DFT results

With r2SCAN, we obtain for WBa2O3F4 (space group Cc) a powder SHG coefficient of 1.27 pm/V, a max. d_SHG (all polarizations parallel) of 2.15 pm/V and a Miller δ of 0.161 pm/V.

Calculations on AgHgAsS3 (space group Cc) with r2SCAN yield a powder SHG coefficient of 37.5 pm/V, a max. d_SHG (all polarizations parallel) of 56.9 pm/V and a Miller δ of 0.102 pm/V.

With r2SCAN, we obtain for Sr2GeSe4 (space group Ama2) a powder SHG coefficient of 20.3 pm/V, a max. d_SHG (all polarizations parallel) of 31.2 pm/V and a Miller δ of 0.218 pm/V.

Calculations on Ca2GeB2O7 (space group P-421m) with r2SCAN yield a powder SHG coefficient of 0.03 pm/V, a max. d_SHG (all polarizations parallel) of 0.04 pm/V and a Miller δ of 0.003 pm/V.

Calculations on SrBiO5N (space group Cm) with r2SCAN yield a powder SHG coefficient of 2.99 pm/V, a max. d_SHG (all polarizations parallel) of 4.51 pm/V and a Miller δ of 0.208 pm/V.

With r2SCAN, we obtain for Cu2YLaO2Te2 (space group P4mm) a powder SHG coefficient of 5.75 pm/V, a max. d_SHG (all polarizations parallel) of 6.25 pm/V and a Miller δ of 0.016 pm/V.

With r2SCAN, we obtain for Mg3CdTe4 (space group P-4m2) a powder SHG coefficient of 15.3 pm/V, a max. d_SHG (all polarizations parallel) of 20.9 pm/V and a Miller δ of 0.171 pm/V.

Calculations on ordered Mg0.75Hg0.25O (space group Pmn2_1) with r2SCAN yield a powder SHG coefficient of 3.46 pm/V, a max. d_SHG (all polarizations parallel) of 8.29 pm/V and a Miller δ of 0.156 pm/V.